substitutional Al at the In site with added H near the interface between amorphous Al₂O₃ and bixbyite In₂O₃(001), 3.7 Å into the bixbyite In2O3 from interface 1; r²SCAN (remark: one site in one model; not checked against measurements); BE w.r.t. free H atom (EF at bixbyite In₂O₃ VB edge, positive = bound): 4.45 eV; E_bind(H) (isolated-atom reference, exothermic positive, EF at midgap of bixbyite In₂O₃): 3.62 eV; energy released on binding a free H atom with the Fermi level at the bottom of the conduction band of bixbyite In₂O₃: 2.78 eV
Si-site P-doped Si₃Ge (P-4m2, P/(P+Si) = 2.08%, N_P = 7.5×10²⁰ cm⁻³), ordered alloy, periodic array of neutral dopants, site beside 4 Si, at the undoped r2SCAN lattice, site symmetry -42m, no spin-orbit coupling; TASK on r2SCAN geometries (remark: not checked against measurements; another form is close in energy, and other methods may prefer it); number of conduction-band electrons per donor: 1
Ga–N bond-breaking reaction with two HF in aqueous etching of GaN, modeled by the Ga(OH)₂(H₂O)-NHGa(OH)₂(H₂O) cluster, 3 further explicit waters, etchant at 1 mol/L, its parts already together, a path on which the metal first binds the new group; LC-ωPBE-D3(BJ)/SMD//B3LYP-D4 (remark: this method missed its lab check; includes the metal's uptake of water; the metal may hold too few waters; forms with a further bridge, which can be much lower, were left out); Gibbs free energy of association of the separated reactants into the reactant complex at 25 °C: -21.3 kJ/mol; ΔG_TS1 referenced to the separate reactants (Ga–F bond making and H transfer, T = 25 °C): -6.8 kJ/mol; free-energy difference at 25 °C (first intermediate, with the bond intact and a non-water entering group attached to the metal, minus separated reactants): -36.6 kJ/mol; G(TS2) − ΣG(isolated reactants) for the Ga–F bond-forming step at 25 °C: -1.5 kJ/mol; G(INT2) − G(separated reactants) at 25 °C (bond intact, new non-aqua ligand on the metal): -49.3 kJ/mol; ΔG of the product complex vs. separated reactants (25 °C): -64.1 kJ/mol
aqueous cleavage of the Si-P bond of SiH2(OH)-PH2 (a cluster model of phosphorus-doped silicon) by F⁻, 3 further explicit waters, etchant at 1 mol/L, associative path; ωB97M-V/C-PCM//B3LYP-D4 (remark: this method missed its lab check); largest free energy barrier at 25 °C measured from the reactants or any preceding minimum: 36.9 kJ/mol; log10 k (Eyring, per bond, k in s⁻¹, 25 °C, 1 M etchant): 6.3
SiClN(CH₃)₂* → N(CH₃)₂* + SiCl* step on the Si-terminated ZrSi₂(021) slab (bulk axes ordered c < a < b); harmonic transition-state theory on optB88-vdW//rev-vdW-DF2 (remark: the same calculation in rev-vdW-DF2 missed its lab check on barriers); log₁₀ of the forward rate constant kf (s⁻¹) at 200 °C: 9.3; log₁₀ of the forward rate constant kf (s⁻¹) at 300 °C: 10.0; log₁₀ of the forward rate constant kf (s⁻¹) at 400 °C: 10.5; common logarithm of the rate constant of the back reaction in s⁻¹ per site, at 300 °C and unit coverages: 3.4
pair of neutral B and W atoms in vacuum, lowest electronic state found, classical scattering by the repulsive part of the potential, by centre-of-mass energy; scalar-relativistic LDA (remark: not checked against measurements); MTCS at 100 eV: 2.46 Å²; MTCS at 300 eV: 1.46 Å²; MTCS at 1000 eV: 0.707 Å²; MTCS at 3000 eV: 0.323 Å²
gaseous Mo(O)Et⁺, singlet, rearranged, cation of: ethyloxomolybdenum; ωB97X-D3(BJ) (remark: a ground state's spin is unsure); Hirshfeld partial charge on molybdenum: 1.00 e; Hirshfeld partial charge on oxygen: -0.20 e
Hf[N(CH3)2]4 on pristine Al(111), coverage 0.91 per nm², intact; r2SCAN+rVV10; change in surface work function due to the adsorbate: -1.29 eV
TaInS₂ (space group P6̄m2), r2SCAN structure; PBEsol + Boltzmann transport with a constant mean free path (remark: not checked against measurements); orbital magnetoresistance with the field perpendicular to the current (three-axis average, field × mean free path = 100 T nm): 1.1 %; orbital magnetoresistance with the field perpendicular to the current (three-axis average, field × mean free path = 1000 T nm): 34 %; longitudinal orbital MR ratio [ρ(B) − ρ(0)]/ρ(0) at Bℓ = 100 T nm, three-axis mean: 0.34 %; longitudinal orbital MR ratio [ρ(B) − ρ(0)]/ρ(0) at Bℓ = 1000 T nm, three-axis mean: 6.8 %
bare TiN(100), reaction [C2H3O2]* + Mo(cht)(CO)3 → [C2H3O2]Mo(cht)(CO)2* + CO (Mo(cht)(CO)3 = tricarbonyl(cycloheptatriene)molybdenum) at a full inhibitor layer of acetic acid (bound by AcOH → C2H3O2* + ½ H2; 5.6 per nm²), less one molecule per cell,, 1.78 nm² cell; r2SCAN+rVV10 (remark: not checked against measurements; a spectator ligand has slipped on or left its metal; an unconfirmed saddle); apparent barrier (transition state vs. separated reactants): 1.38 eV; barrier height measured from the adsorbed state: 2.54 eV
CH₃C(O)₂CHC(CH₃)O(ads) on Co(0001); r2SCAN+rVV10//rev-vdW-DF2 (remark: the same calculation in rev-vdW-DF2 missed its lab check); formation energy relative to CH₄(g), H₂O(g) and H₂(g): 4.35 eV
Al8Mo3 (space group C2/m), randomly placed Al vacancies, 6.1 per 100 lattice sites, or 8% of the Al sites; GGA-PBEsol; atomic RMSD from ideal lattice sites: 0.17 Å; largest principal strain against the perfect crystal at equal volume (in any cell, uncertain by up to 2 points): 2.1 %
amorphous HfO2 with 6.7 OH per nm², reaction O-H* + HfCl4 → O-HfCl3* + HCl at a full inhibitor layer of ethanol (bound by EtOH + OH* → C2H5O* + H2O; 5.9 per nm²), 1.19 nm² cell, gas at 10 Pa; transition-state theory on optB88-vdW//r2SCAN+rVV10 (remark: not checked against measurements; one patch of a glass that a learned potential made; with estimated vibrations); log10 of the site-normalized net reaction rate in s⁻¹ at 150 °C, with competing channels neglected: -11.4; log10 of the site-normalized net reaction rate in s⁻¹ at 250 °C, with competing channels neglected: -9.4; log10 of the site-normalized net reaction rate in s⁻¹ at 350 °C, with competing channels neglected: -8.1
Ruddlesden-Popper phase Sr₃Ti₂O₇ with 2 Sn substituted for Ti in a cell of 2 formula units, lowest arrangement found, stress-free, space group P21/m, the ideal Ruddlesden-Popper cell's axes a ≤ b, single domain at 0 K and fixed strain; GGA-PBEsol (remark: the same calculation in r2SCAN+rVV10 missed its lab check); lowest principal value of the static dielectric constant κ: 18.7; second-largest eigenvalue of the total (electronic + ionic) dielectric tensor: 24.5; largest principal component of the total (electronic + ionic) static dielectric tensor: 39.9
Ge segregated to the coincidence interface between Mo(001) and TiN(001), one solute atom per 0.79 nm², matched at 8:9 surface cells, rotated by 45°, TiN strained by -0.7% and -0.7%; RPBE (remark: the same calculation in r2SCAN missed its lab check; an idealized interface, with no sites tried inside the TiN); effect of solute on work of separation, per solute atom, Rice-Wang (positive = cohesion-enhancing, negative = embrittling), Mo-side fracture surface carrying the solute: -0.69 eV
H-terminated Ge(100)-(2×1) (one H per dimer atom), etch step (*Ge)2(*GeH)GeH + HF(g) + H2O(g) → (*Ge)2(*GeH)GeF + H2(g) + H2O(g) (HF replacing H, with H2O as the proton's relay), 1.28 nm² cell; transition-state theory on HSE06-D3(BJ)//r2SCAN+rVV10 with a CCSD(T) cluster correction (remark: r2SCAN+rVV10 missed its lab check on barriers); log10(k/s⁻¹) for barrier crossing from the adsorbed state at 25 °C: -18.4; log10(k/s⁻¹) for barrier crossing from the adsorbed state at 250 °C: -5.3; log10(k/s⁻¹) for barrier crossing from the adsorbed state at 600 °C: 1.7
gaseous NbO2F, name: fluorodioxoniobium; ωB97M-V//ωB97X-D3(BJ); Nb 4d contribution to the orbital occupied by the extra electron at the optimized anion geometry: 47 %; Nb 5s contribution to the orbital occupied by the extra electron at the optimized anion geometry: 34 %; O 2p contribution to the orbital occupied by the extra electron at the optimized anion geometry: 8 %; excess-electron MO fraction outside the free atoms' occupied AO shells (optimized anion): 10 %; excess-electron orbital RMS radius (optimised anion): 1.7 Å
adsorbed molybdenum cluster of 4 atoms on graphene, unreacted with the surface; GGA-PBEsol (remark: the same calculation in r2SCAN+rVV10 missed its lab check); energy of the heaped or upright form less the flat-lying form: -0.79 eV
InGaZnO4 (space group P2/m), Sn on Ga's site next to a vacancy of O, with its cations ordered, in its lowest form at each charge; HSE (remark: the pair may not be bound; its two charges lie on unlike sites or axes; not checked against measurements); (+3/+1) charge transition level above the VBM at -1.5% hydrostatic volume change: 1.010 eV; (+3/+1) charge transition level above the VBM at +1.5% hydrostatic volume change: 1.294 eV; thermodynamic transition level ε(+3/+1) relative to the valence band maximum under -2% biaxial strain in the (001) plane: 1.218 eV; thermodynamic transition level ε(+3/+1) relative to the valence band maximum under +2% biaxial strain in the (001) plane: 1.152 eV; thermodynamic transition level ε(+3/+1) relative to the valence band maximum, uniaxial stress along [100] giving -1% strain: 1.135 eV; thermodynamic transition level ε(+3/+1) relative to the valence band maximum, uniaxial stress along [100] giving +1% strain: 1.166 eV
the reaction Al(CH3)2BrCl* → Al(CH3)2Br* + Cl* on Al/Sc-terminated Al3Sc(111); RPBE//rev-vdW-DF2 (remark: this method puts whole depositions too far uphill); reaction energy E_rxn, non-interacting separate adsorbates: -0.21 eV
Al_Si substitutional defect at the (103) symmetric [010]-tilt grain boundary in C11b WSi₂, most stable site, one solute atom per 1.00 nm²; r²SCAN; nearest Si neighbor distance of the Al solute: 2.59 Å; nearest W neighbor distance of the Al solute: 2.67 Å; Al solute charge from Bader analysis: 2.05 e; Al solute Voronoi volume: 13.9 Å^3
MgAgSb (magnesium silver antimonide) (space group F4̄3m), r2SCAN structure; r2SCAN + spin-orbit coupling + Boltzmann transport with a constant mean free path (remark: not checked against measurements; without dispersion, so weakly bound layers or chains may lie too far apart); orbital magnetoresistance with the field perpendicular to the current (three-axis average, field × mean free path = 100 T nm): 1.7 %; orbital magnetoresistance with the field perpendicular to the current (three-axis average, field × mean free path = 1000 T nm): 73 %; longitudinal orbital MR ratio [ρ(B) − ρ(0)]/ρ(0) at Bℓ = 100 T nm, three-axis mean: 0.72 %; longitudinal orbital MR ratio [ρ(B) − ρ(0)]/ρ(0) at Bℓ = 1000 T nm, three-axis mean: 13 %
pair of neutral V and Cu atoms in vacuum, lowest electronic state found, relative to the separate atoms; scalar-relativistic r2SCAN (remark: not checked against measurements); interatomic potential at 0.2 Å: 12066.9 eV; interatomic potential at 0.25 Å: 7316.0 eV; interatomic potential at 0.3 Å: 4711.3 eV; interatomic potential at 0.35 Å: 3205.4 eV; interatomic potential at 0.4 Å: 2281.3 eV; interatomic potential at 0.45 Å: 1616.5 eV
amorphous mixed oxide of indium, gallium and zinc in the atomic proportions 2:2:1, Zn atom (neighbours O at 1.94, 2.01, 2.06 and 2.13 Å; H at 1.91 Å; nearest metal Zn at 2.99 Å; 1.91 Å from the defect) at interstitial H (charge -1; as H on metal; nearest metals Zn at 1.9 Å, In at 1.9 Å, In at 2.1 Å, In at 3.2 Å and In at 3.3 Å); r²SCAN (remark: not checked against measurements; a learned potential made the glass; usually not the lowest form at this charge; without the cell's charged background, about 0.2 eV higher per unit of positive charge; with the core hole its sign may differ); initial-state chemical shift of the Zn 1s binding energy from its mean in the defect-free film: -0.18 eV; initial-state Zn 1s core-level binding energy shift relative to the same atom in the defect-free structure: 0.22 eV